Simulation summary

As2O3, nanosheet
functional: BLYP
ionization potential: 5.85 eV

Zr2Mo2C3 (11-20) [R3m], 4.7 Å thick film
functional: r2SCAN
density of states N(E) averaged over approximately E_F ± 0.2 eV: 0.513 states/eV per atom

Fe2Co3PdPt [Cm]
functional: EAM (force field)
bulk modulus B: 177 GPa

CdSnPSb [I2_12_12_1], vanadium atom occupying a tin lattice site, 1-in-8 replacement
functional: r2SCAN
substitutional energy: 0.42 eV

Tb2Co2Al (100) [Immm], 6.0 Å thick film
functional: PBEsol
surface energy γ: 1.57 J/m2

Co3CdN [Pm-3m], O substituting for N, 1 in 7
functional: HSE06
remark: doubtful: the cells may be in different spin or electronic states, so their differences needn't come from the stated change
total magnetic moment per cell: 31.81 Bohr magnetons
max. atomic spin moment m_s: 1.602 Bohr magnetons

Pt3SeS5 [Cm], sheet, 1 layer
functional: rev-vdW-DF2
harmonic average of the effective mass of holes over crystal directions: 1.237 m₀

InSiTe3 [P-31m]
functional: HSE06+SOC
theoretical largest E_g near the Fermi energy: 0.883 eV
theoretical occupied-unoccupied gap: 0.883 eV

Rh2PtAl [I-4m2], germanium atom occupying an aluminum lattice site, 1-in-8 replacement
functional: HSE06
substitutional energy: 1.29 eV

Nb6VPt [I4/mmm], neutral niobium antisite on the platinum site, 32-atom cell, chemical potentials of the pure elements
functional: r2SCAN
E_form: 1.22 eV

β1-Ni3Si, bismuth atom occupying a silicon lattice site, 1-in-8 replacement
functional: r2SCAN
density of states N(E) averaged over approximately E_F ± 0.4 eV: 0.579 states/eV per atom

Ru2Co2NiSi10, (110) film, about 9 Å thick (on the ordered crystal's own axes), with V for the outermost Co
functional: r2SCAN
remark: doubtful
work function: 4.09 eV